Calculated properties

| Crystal | Case | Method | Remark | Result |
|---|---|---|---|---|
| amorphous HfO2 on an amorphous InGa3Zn2O8 substrate | O vacancy with 2 N in place of 2 O beside it (charge +6; 0.5 Å into the amorphous InGa3Zn2O8 from the interface; nearest its centre are N at 0.6 Å, N at 0.8 Å and O at 1.6 Å) in a stack | PBEsol on HSE06 geometries | atoms' shifts narrowly missed their lab check; one small model of the interface; includes a wider rearrangement of the stack; an unsure alignment; atoms move off their sites; the defect has rebonded away from its first site | defect-induced initial-state O 1s core-level shift for one atom 1.6 Å from the defect center 2.33 eV; defect-induced initial-state Ga 2p core-level shift for one atom 2.0 Å from the defect center 1.32 eV; defect-induced initial-state Ga 2p core-level shift for one atom 2.4 Å from the defect center 0.55 eV; defect-induced initial-state O 1s core-level shift for one atom 2.8 Å from the defect center 0.43 eV; defect-induced initial-state O 1s core-level shift for one atom 2.9 Å from the defect center 0.68 eV; defect-induced initial-state Hf 4f core-level shift for one atom 3.0 Å from the defect center 0.46 eV |
| amorphous Al2O3 on an amorphous In3GaZn2O8 substrate | O vacancy (charge +2; 5.2 Å into the amorphous In3GaZn2O8 from the interface; nearest its centre are Zn at 1.7 Å, O at 1.8 Å and Zn at 2.1 Å) in a stack | PBEsol on HSE06 geometries | atoms' shifts narrowly missed their lab check; one small model of the interface; includes a wider rearrangement of the stack | defect-induced O 1s BE shift without final-state effects (one atom 3.2 Å from the defect center, higher signed value of the 2 site types there) 0.38 eV; defect-induced initial-state O 1s core-level shift for one atom 3.5 Å from the defect center 0.24 eV; defect-induced initial-state Ga 2p core-level shift for one atom 3.5 Å from the defect center 0.29 eV; defect-induced initial-state O 1s core-level shift for one atom 3.6 Å from the defect center 0.40 eV; defect-induced initial-state Zn 2p core-level shift for one atom 3.6 Å from the defect center 0.41 eV |
| GaN(1-100)–SiO2 interface structure | N vacancy with added 2 H (charge +3; 0.3 Å into the amorphous SiO2 from the interface; nearest its centre are O at 1.5 Å, Ga at 2.0 Å and H at 2.0 Å) in a stack | PBEsol on HSE06 geometries | atoms' shifts narrowly missed their lab check; one small model of the interface; atoms move off their sites; the passivant doesn't stay bonded at the defect; a lower structure may be missing | defect-induced initial-state O 1s core-level shift for one atom 1.5 Å from the defect center 1.91 eV; defect-induced initial-state Ga 2p core-level shift for one atom 2.0 Å from the defect center 1.97 eV; defect-induced initial-state N 1s core-level shift for one atom 2.5 Å from the defect center 1.44 eV; defect-induced initial-state Ga 2p core-level shift for one atom 2.6 Å from the defect center 1.56 eV; defect-induced initial-state O 1s core-level shift for one atom 2.7 Å from the defect center 3.76 eV; defect-induced initial-state Si 2p core-level shift for one atom 2.7 Å from the defect center 1.42 eV |
| SiO2/Si(001) interface | Si dangling bond (backed by three Si, a model of the Pb1 centre) with As in place of the Si (charge 0; 0.5 Å into the Si from the interface; nearest its centre are As at 0.0 Å, Si at 2.4 Å and Si at 2.4 Å) in a stack | PBEsol on HSE06 geometries | atoms' shifts narrowly missed their lab check; one small model of the interface | defect-induced initial-state O 1s core-level shift for one atom 3.6 Å from the defect center -0.02 eV; defect-induced initial-state O 1s core-level shift for one atom 3.7 Å from the defect center -0.01 eV; mean defect-induced chemical shift of the silicon 2p binding energy (initial state, 2 atoms at 3.8 Å from the defect centre) -0.02 eV; mean defect-induced chemical shift of the silicon 2p binding energy (initial state, 3 atoms at 3.9 Å from the defect centre) -0.01 eV; defect-induced initial-state Si 2p core-level shift for one atom 4.0 Å from the defect center 0.02 eV; defect-induced initial-state Si 2p core-level shift for one atom 4.1 Å from the defect center 0.03 eV |
| amorphous HfO2 on amorphous In2O3 | interstitial H (charge +1; 2.1 Å into the amorphous In2O3 from the interface; nearest its centre are H at 0.0 Å, O at 1.0 Å and O at 2.0 Å) in a stack | PBEsol on HSE06 geometries | atoms' shifts narrowly missed their lab check; one small model of the interface | defect-induced initial-state O 1s core-level shift for one atom 1.0 Å from the defect center 0.87 eV; defect-induced initial-state O 1s core-level shift for one atom 2.0 Å from the defect center 0.03 eV; defect-induced initial-state In 3d core-level shift for one atom 2.6 Å from the defect center 0.14 eV; defect-induced initial-state In 3d binding-energy shift for one atom 2.7 Å from the defect center (lower-valued of 2 site types at that distance) 0.26 eV; defect-induced In 3d BE shift without final-state effects (one atom 2.7 Å from the defect center, higher signed value of the 2 site types there) 0.38 eV; defect-induced initial-state O 1s core-level shift for one atom 2.7 Å from the defect center 0.11 eV |
| amorphous Al2O3 on monolayer WSe2 | O dangling bond (backed by two Al) (charge -1; 1.3 Å into the amorphous Al2O3 from the interface; nearest its centre are O at 0.0 Å, Al at 1.7 Å and Al at 1.7 Å) in a stack | PBEsol on HSE06+D3(BJ) geometries | atoms' shifts narrowly missed their lab check; one small model of the interface | mean defect-induced chemical shift of the oxygen 1s binding energy (initial state, 2 atoms at 3.7 Å from the defect centre) -0.60 eV; defect-induced initial-state Se 3d core-level shift for one atom 3.7 Å from the defect center -0.17 eV; defect-induced initial-state Al 2p binding-energy shift for one atom 3.8 Å from the defect center (lower-valued of 2 site types at that distance) -0.41 eV; defect-induced Al 2p BE shift without final-state effects (one atom 3.8 Å from the defect center, higher signed value of the 2 site types there) -0.21 eV |
| SiO2 on (11-20)-oriented SiC (4H polytype) | O vacancy (charge 0; 2.0 Å into the amorphous SiO2 from the interface; nearest its centre are Si at 1.4 Å, Si at 1.6 Å and O at 2.1 Å) in a stack | PBEsol on HSE06 geometries | atoms' shifts narrowly missed their lab check; one small model of the interface | defect-induced initial-state O 1s core-level shift for one atom 2.8 Å from the defect center -0.07 eV; defect-induced initial-state C 1s core-level shift for one atom 2.8 Å from the defect center -0.15 eV; defect-induced initial-state Si 2p core-level shift for one atom 3.3 Å from the defect center -0.05 eV; defect-induced initial-state Si 2p core-level shift for one atom 3.4 Å from the defect center 0.03 eV; defect-induced initial-state O 1s core-level shift for one atom 3.5 Å from the defect center 0.01 eV; defect-induced initial-state Si 2p core-level shift for one atom 3.7 Å from the defect center -0.03 eV |
| amorphous SiO2 on an amorphous InGaZnO4 substrate | C on O's site with added H (charge +7; 4.5 Å into the amorphous InGaZnO4 from the interface; nearest its centre are O at 1.2 Å, C at 1.8 Å and H at 1.8 Å) in a stack | PBEsol on HSE06 geometries | atoms' shifts narrowly missed their lab check; one small model of the interface; includes a wider rearrangement of the stack; an unsure alignment; atoms move off their sites | defect-induced initial-state O 1s core-level shift for one atom 1.2 Å from the defect center 2.27 eV; defect-induced initial-state O 1s binding-energy shift for one atom 2.0 Å from the defect center (lower-valued of 2 site types at that distance) 1.16 eV; defect-induced O 1s BE shift without final-state effects (one atom 2.0 Å from the defect center, higher signed value of the 2 site types there) 1.85 eV; defect-induced initial-state In 3d core-level shift for one atom 2.4 Å from the defect center 1.12 eV; defect-induced initial-state O 1s core-level shift for one atom 2.7 Å from the defect center -0.02 eV; defect-induced initial-state Zn 2p core-level shift for one atom 2.8 Å from the defect center 0.00 eV |